DFT results

DD-PBE0 on HSE06 geometries run on hexagonal La2O3 [P-3m1], vacancy of O next to a vacancy of O, charge -2, spin 1, on the O site with 6 La at a mean 2.73 Å and the O site with 4 La at a mean 2.39 Å, about Cs symmetry, nucleus: La with 7 O at 2.32 to 2.74 Å, 6.64 Å from the atom with the most spin, mean of 2 alike (remark: hardly checked against measurements for such a metal; the orbital term is left out, and may be large; the isotropic part lacks core polarization) finished: ¹³⁹La isotropic hyperfine coupling constant = 9.74 MHz, axial component T of the ¹³⁹La A-tensor (A∥ = a_iso + 2T) = -0.16 MHz